Relaxed structures from a DFT study of these cases:
- Pd in place of one Ti atom 1.0 Å below the Si-terminated C49-TiSi2(021) surface; axes a < c < b
- Pd in place of one Ti atom 1.3 Å below the Si-terminated C49-TiSi2(021) surface; axes a < c < b
- Pd in place of one Ti atom 4.2 Å below the Si-terminated C49-TiSi2(021) surface; axes a < c < b
- Pd in place of one Ti atom 4.5 Å below the Si-terminated C49-TiSi2(021) surface; axes a < c < b

They can include metastable forms, forms that only their symmetry keeps from distorting, and reference structures, such as a clean host or a free molecule. Many lattices were held, and may come from another functional. Learned potentials proposed many of the starting structures, and made any amorphous part.

A slab (1 Pd, 48 Si and 23 Ti atoms), relaxed in rev-vdW-DF2 with the first 24 atoms held:
72
Lattice="9.3262 0 0 -3.2944 8.7249 0 0 0 25.3" pbc="T T F"
Si 5.663 0.383 5.5
Si 7.674 3.291 5.5
Si 0.358 6.2 5.5
Si 3.088 2.163 5.871
Si 5.099 5.072 5.871
Si -2.217 7.98 5.871
Ti 8.273 0.728 6.526
Ti 0.958 3.636 6.526
Ti 2.968 6.545 6.526
Ti 5.544 2.615 6.798
Ti -1.771 5.523 6.798
Ti 0.239 8.431 6.798
Si 1.403 1.179 7.454
Si 3.414 4.087 7.454
Si 5.425 6.996 7.454
Si 6.144 0.051 7.824
Si 8.154 2.959 7.824
Si 0.839 5.868 7.824
Si 4.296 1.328 8.66
Si 6.307 4.237 8.66
Si -1.009 7.145 8.66
Si 9.037 0.2 9.031
Si 1.721 3.109 9.031
Si 3.732 6.017 9.031
Ti 6.915 1.67 9.699
Ti -0.402 4.576 9.704
Ti 1.607 7.483 9.699
Ti 2.174 0.646 10.014
Ti 4.185 3.555 10.014
Ti 6.198 6.461 10.007
Si 0.055 2.121 10.631
Si 2.056 5.016 10.631
Si 4.066 7.935 10.626
Si 4.773 0.999 10.981
Si 6.79 3.906 10.988
Si -0.529 6.81 10.988
Si 2.945 2.262 11.876
Si 4.965 5.169 11.873
Si -2.355 8.07 11.873
Si 7.686 1.158 12.212
Si 0.359 4.05 12.235
Si 2.358 6.942 12.212
Ti 5.545 2.613 12.843
Ti 0.241 8.431 12.844
Ti -1.753 5.51 12.855
Ti 4.835 7.403 13.111
Ti 0.799 1.584 13.157
Ti 2.822 4.51 13.157
Si 5.96 0.178 13.674
Si 8.01 3.053 13.838
Si 0.7 5.969 13.838
Si 3.48 1.892 14.222
Si 5.509 4.809 14.209
Si -1.826 7.689 14.209
Si 8.931 0.221 15.041
Si 1.61 3.185 15.009
Si 3.675 6.109 15.041
Si 6.239 2.184 15.441
Si 0.887 7.933 15.442
Si -1.01 4.996 15.529
Ti 2.105 0.655 15.983
Ti 4.152 3.616 15.983
Ti 6.159 6.488 16.029
Pd 3.266 8.488 15.977
Ti -0.516 2.482 16.314
Ti 1.517 5.423 16.314
Si 4.53 1.167 17.055
Si 6.704 3.941 17.057
Si -0.592 6.878 17.056
Si 1.875 3.002 17.329
Si 3.866 6.258 17.391
Si 5.564 8.715 17.392

A slab (1 Pd, 48 Si and 23 Ti atoms), relaxed in rev-vdW-DF2 with the first 24 atoms held:
72
Lattice="9.3262 0 0 -3.2944 8.7249 0 0 0 25.3" pbc="T T F"
Si 5.663 0.383 5.5
Si 7.674 3.291 5.5
Si 0.358 6.2 5.5
Si 3.088 2.163 5.871
Si 5.099 5.072 5.871
Si -2.217 7.98 5.871
Ti 8.273 0.728 6.526
Ti 0.958 3.636 6.526
Ti 2.968 6.545 6.526
Ti 5.544 2.615 6.798
Ti -1.771 5.523 6.798
Ti 0.239 8.431 6.798
Si 1.403 1.179 7.454
Si 3.414 4.087 7.454
Si 5.425 6.996 7.454
Si 6.144 0.051 7.824
Si 8.154 2.959 7.824
Si 0.839 5.868 7.824
Si 4.296 1.328 8.66
Si 6.307 4.237 8.66
Si -1.009 7.145 8.66
Si 9.037 0.2 9.031
Si 1.721 3.109 9.031
Si 3.732 6.017 9.031
Ti 6.913 1.666 9.7
Ti -0.403 4.572 9.703
Ti 1.612 7.493 9.701
Ti 2.177 0.649 9.998
Ti 4.186 3.562 10.004
Ti 6.191 6.455 10.009
Si 0.051 2.107 10.635
Si 2.061 5.033 10.634
Si 4.074 7.924 10.636
Si 4.783 1.008 10.995
Si 6.782 3.898 10.983
Si -0.519 6.817 10.982
Si 2.944 2.287 11.847
Si 4.985 5.135 11.932
Si -2.342 8.063 11.865
Si 7.673 1.128 12.223
Si 0.359 4.058 12.216
Si 2.355 6.972 12.23
Ti -1.783 5.517 12.816
Ti 0.213 8.466 12.827
Ti 5.56 2.632 12.863
Ti 0.826 1.57 13.146
Ti 2.798 4.528 13.146
Ti 4.835 7.389 13.15
Si 5.979 0.139 13.825
Si 8.019 3.035 13.788
Si 0.631 6.021 13.777
Si 3.488 1.94 14.164
Si -1.918 7.674 14.246
Si 5.618 4.909 14.361
Si 8.865 0.308 14.98
Si 1.623 3.218 14.989
Si 3.665 6.033 15.128
Si -1.13 5.002 15.374
Si 0.952 7.955 15.432
Si 6.315 2.068 15.467
Ti 2.168 0.8 15.979
Ti 4.173 3.542 16.011
Ti 1.329 5.466 16.133
Ti -0.503 2.549 16.257
Ti 3.493 8.283 16.291
Si -1.448 7.066 16.701
Si 4.716 1.037 17.012
Si 6.727 3.832 17.116
Pd 5.639 6.027 17.087
Si 1.871 3.189 17.334
Si 5.938 8.604 17.311
Si 3.338 5.613 17.562

A slab (1 Pd, 48 Si and 23 Ti atoms), relaxed in rev-vdW-DF2 with the first 24 atoms held:
72
Lattice="9.3262 0 0 -3.2944 8.7249 0 0 0 25.3" pbc="T T F"
Si 5.663 0.383 5.5
Si 7.674 3.291 5.5
Si 0.358 6.2 5.5
Si 3.088 2.163 5.871
Si 5.099 5.072 5.871
Si -2.217 7.98 5.871
Ti 8.273 0.728 6.526
Ti 0.958 3.636 6.526
Ti 2.968 6.545 6.526
Ti 5.544 2.615 6.798
Ti -1.771 5.523 6.798
Ti 0.239 8.431 6.798
Si 1.403 1.179 7.454
Si 3.414 4.087 7.454
Si 5.425 6.996 7.454
Si 6.144 0.051 7.824
Si 8.154 2.959 7.824
Si 0.839 5.868 7.824
Si 4.296 1.328 8.66
Si 6.307 4.237 8.66
Si -1.009 7.145 8.66
Si 9.037 0.2 9.031
Si 1.721 3.109 9.031
Si 3.732 6.017 9.031
Ti 6.917 1.668 9.706
Ti -0.402 4.577 9.698
Ti 1.61 7.481 9.706
Ti 2.176 0.649 10.002
Ti 4.183 3.552 10.002
Ti 6.196 6.462 10.007
Si 0.05 2.118 10.636
Si 2.058 5.022 10.635
Si 4.068 7.934 10.633
Si 4.78 0.994 10.986
Si 6.792 3.905 10.993
Si -0.528 6.809 10.993
Si 2.96 2.252 11.878
Si 4.966 5.162 11.869
Si -2.347 8.073 11.87
Si 7.674 1.147 12.225
Si 0.347 4.059 12.224
Si 2.364 6.958 12.224
Ti 5.544 2.607 12.844
Ti -1.779 5.528 12.849
Ti 0.247 8.435 12.844
Ti 0.812 1.594 13.141
Ti 2.817 4.495 13.141
Ti 4.826 7.41 13.159
Si 5.99 0.157 13.815
Si 7.991 3.08 13.826
Si 0.668 5.979 13.827
Si 3.498 1.881 14.224
Si 5.447 4.791 14.203
Si -1.83 7.753 14.205
Si 8.931 0.307 15.01
Si 1.625 3.176 15.012
Si 3.594 6.08 15.009
Si 6.286 2.101 15.468
Si -0.946 4.952 15.509
Si 0.982 7.921 15.469
Pd 6.352 6.352 15.907
Ti 2.143 0.712 16.046
Ti 4.115 3.563 16.046
Ti -0.543 2.526 16.274
Ti 1.466 5.434 16.273
Ti 3.531 8.306 16.265
Si 4.708 1.046 17.017
Si 6.609 3.901 17.091
Si -0.592 6.98 17.089
Si 1.809 3.05 17.336
Si 4.063 5.915 17.331
Si 5.956 8.649 17.332

A slab (1 Pd, 48 Si and 23 Ti atoms), relaxed in rev-vdW-DF2 with the first 24 atoms held:
72
Lattice="9.3262 0 0 -3.2944 8.7249 0 0 0 25.3" pbc="T T F"
Si 5.663 0.383 5.5
Si 7.674 3.291 5.5
Si 0.358 6.2 5.5
Si 3.088 2.163 5.871
Si 5.099 5.072 5.871
Si -2.217 7.98 5.871
Ti 8.273 0.728 6.526
Ti 0.958 3.636 6.526
Ti 2.968 6.545 6.526
Ti 5.544 2.615 6.798
Ti -1.771 5.523 6.798
Ti 0.239 8.431 6.798
Si 1.403 1.179 7.454
Si 3.414 4.087 7.454
Si 5.425 6.996 7.454
Si 6.144 0.051 7.824
Si 8.154 2.959 7.824
Si 0.839 5.868 7.824
Si 4.296 1.328 8.66
Si 6.307 4.237 8.66
Si -1.009 7.145 8.66
Si 9.037 0.2 9.031
Si 1.721 3.109 9.031
Si 3.732 6.017 9.031
Ti 6.916 1.669 9.705
Ti -0.412 4.583 9.697
Ti 1.608 7.481 9.705
Ti 2.174 0.649 10.016
Ti 4.182 3.553 10.016
Ti 6.195 6.463 10.008
Si 4.025 7.963 10.518
Si 0.058 2.124 10.636
Si 2.054 5.012 10.636
Si 4.772 1 10.99
Si 6.783 3.904 10.994
Si -0.53 6.817 10.994
Si 2.956 2.254 11.882
Si 4.964 5.138 11.912
Si -2.327 8.083 11.912
Si 7.666 1.221 12.207
Si 0.336 4.066 12.23
Si 2.292 6.938 12.207
Pd 4.73 7.475 12.811
Ti 5.552 2.589 12.866
Ti -1.788 5.534 12.861
Ti 0.265 8.433 12.866
Ti 0.817 1.628 13.151
Ti 2.787 4.478 13.151
Si 7.988 3.082 13.846
Si 0.665 5.979 13.846
Si 5.986 0.16 13.88
Si 3.476 1.895 14.231
Si 5.53 4.749 14.274
Si -1.763 7.691 14.274
Si 8.908 0.235 14.961
Si 1.619 3.179 15.028
Si 3.654 6.125 14.961
Si 6.28 2.123 15.546
Si -1.033 5.013 15.493
Si 0.958 7.916 15.545
Ti 2.101 0.705 16.038
Ti 4.103 3.602 16.038
Ti 6.129 6.509 16.024
Ti -0.54 2.517 16.273
Ti 1.476 5.432 16.273
Ti 3.466 8.349 16.339
Si 4.681 1.061 17.075
Si 6.675 4.014 17.062
Si -0.67 6.879 17.062
Si 9.163 0.157 17.308
Si 3.816 5.914 17.308
Si 1.83 3.033 17.357

A slab (1 Pd, 48 Si and 23 Ti atoms), relaxed in rev-vdW-DF2 with the first 24 atoms held:
72
Lattice="9.3262 0 0 -3.2944 8.7249 0 0 0 25.3" pbc="T T F"
Si 5.663 0.383 5.5
Si 7.674 3.291 5.5
Si 0.358 6.2 5.5
Si 3.088 2.163 5.871
Si 5.099 5.072 5.871
Si -2.217 7.98 5.871
Ti 8.273 0.728 6.526
Ti 0.958 3.636 6.526
Ti 2.968 6.545 6.526
Ti 5.544 2.615 6.798
Ti -1.771 5.523 6.798
Ti 0.239 8.431 6.798
Si 1.403 1.179 7.454
Si 3.414 4.087 7.454
Si 5.425 6.996 7.454
Si 6.144 0.051 7.824
Si 8.154 2.959 7.824
Si 0.839 5.868 7.824
Si 4.296 1.328 8.66
Si 6.307 4.237 8.66
Si -1.009 7.145 8.66
Si 9.037 0.2 9.031
Si 1.721 3.109 9.031
Si 3.732 6.017 9.031
Ti 6.893 1.684 9.689
Ti -0.424 4.59 9.689
Ti 1.613 7.482 9.679
Ti 2.172 0.647 10
Ti 4.178 3.562 9.994
Ti 6.186 6.466 9.994
Si 0.032 2.127 10.626
Si 2.04 5.028 10.616
Si 4.059 7.948 10.616
Si 4.74 0.937 11.027
Si 6.767 3.919 10.984
Si -0.486 6.868 11.027
Si 2.95 2.262 11.86
Si 4.928 5.19 11.855
Si -2.358 8.075 11.86
Si 7.647 1.156 12.213
Si 0.336 4.071 12.213
Si 2.3 7.006 12.208
Ti 5.535 2.641 12.843
Ti -1.799 5.522 12.843
Ti 0.802 1.595 13.133
Ti 2.787 4.54 13.129
Ti 4.78 7.423 13.129
Pd 0.306 8.384 13.454
Si 7.984 3.077 13.814
Si 6.028 0.199 13.878
Si 0.659 5.923 13.879
Si 3.447 1.974 14.215
Si 5.444 4.833 14.201
Si -1.913 7.711 14.215
Si 8.888 0.294 14.999
Si 1.58 3.214 14.998
Si 3.578 6.122 15.005
Si 6.247 2.147 15.485
Si -1.086 5.031 15.486
Si 0.94 7.947 15.826
Ti 2.058 0.727 16.044
Ti 4.098 3.637 16.017
Ti 6.087 6.514 16.017
Ti -0.566 2.54 16.291
Ti 1.436 5.436 16.33
Ti 3.464 8.369 16.33
Si 4.688 1.208 17.118
Si 6.653 3.996 17.061
Si -0.758 6.821 17.118
Si 9.133 0.143 17.321
Si 1.808 3.038 17.321
Si 3.82 5.955 17.326
